C22H24S2 in P-1, under 0.5 GPa | LDA | computed smallest direct gap: 2.717 eV
Cs1 Li3 Se12 Ta4 in Im-3 | TPSSh | computed smallest direct gap: 0.207 eV